Q: What does r2SCAN+rVV10 give for the reaction SnCl4(g) → SnCl3* + Cl* (dissociative adsorption; SnCl3 goes to the Ge atom and Cl to the Si atom) at neighbouring atoms of two dimers in one row (bare Si and bare Ge) on Si(001)-(2×1) with all other surface sites capped by H (2.36 nm² simulation cell)?
A: The new Sn-Ge bond length in the product is 2.62 angstrom and the new Cl-Si bond length in the product is 2.08 angstrom.

Task: estimate the r2SCAN+rVV10 result for the reaction SnH4(g) → SnH3* + H* (dissociative adsorption) at two bonded surface atoms (bare Ge and bare Ge) on H-terminated Ge(110) except at the reaction site (1.36 nm² simulation cell).
Answer: new Sn-Ge bond length in the product 2.63 angstrom and new H-Ge bond length in the product 1.54 angstrom